DFT results

| crystal | symmetry | theory | remark | E_f [eV atom⁻¹] |
|---|---|---|---|---|
| TiNbN2 | I41/amd | DFT-LDA | doubtful: it includes the strain energy of another functional's geometry | -2.03 |